r2SCAN predicts that Y4NiAg in F-43m has a wavelength of the reflectance dip of 670 nm and a dip reflectance of 52 %.

r²SCAN+U predicts that dicobalt trisulfate in P-1, #2 has a volume of 12.6 Å3/atom.

r2SCAN predicts that Ca2Cu(PO4)2 in P-1 has a bulk modulus divided by modulus of rigidity of 2.27, a longitudinal sound velocity of 5.77 km/s, a shear-wave speed cs of 3.04 km/s, a Debye-averaged speed of sound of 3.40 km/s, a Debye temperature (ΘD) of 431 K and a minimum phonon thermal conductivity of 1.2 W/mK.

r2SCAN gives Li₆OF₄ in Cmcm, #63 a me*[010] of 0.76 m_0, an electron mass parallel to the a-axis of 1.0 m_0 and a me*[001] of 1.8 m_0.

HSE06 predicts that ZnRb₂Te₂ in Ibam, #72 has a calculated smallest valence-to-conduction band separation at the same k-point of 3.01 eV, a calculated band gap in the presence of spin-orbit coupling of 2.76 eV and a calculated lowest direct bandgap including spin-orbit interaction of 2.76 eV.

r2SCAN predicts that ZnCa₂ in C2/m, #12 has a shortest Zn–Zn bond length of 2.63 Å and a nearest-neighbour bond length d(Ca–Zn) of 3.11 Å.

r²SCAN+U predicts that RuCr₃Sr₈O₁₆ in I422, #97 has an average Bader charge of Sr of 1.59 e, an average Bader charge of Cr of 2.01 e, an average Bader charge of Ru of 2.04 e and an average Bader charge of O of -1.30 e.

r2SCAN gives OsFr₅O₆ in C2/m, #12 an E above hull of 11 meV/atom, a mass density of 8.25 g/cm³ and a formation energy with SOC of -1.399 eV/atom.